Calculations on orthorhombic Pu2 Se3 (Pnma, orthorhombic) with r2SCAN+rVV10 yield a nearest-neighbour bond length d(Pu–Se) of 2.91 angstrom.
Calculations on triclinic KMgH9C2O10 (P-1, triclinic) with DFT (r2SCAN) yield an elastic stiffness constant C45 of -0.4 GPa, an elastic stiffness constant C46 of 9.2 GPa and an elastic stiffness constant C56 of 0.7 GPa.
Calculations on orthorhombic K1 Nb1 O6 W1 (Ima2, orthorhombic) with DFT (r2SCAN) yield a D_calc of 4.81 g/cm³.
With DFT (r2SCAN), we obtain for wurtz-stannite Cu2CdSiSe4 an electric field gradient V_zz at Si of 0.20 ×10²¹ V/m² and a η_Q(Si) of 0.67.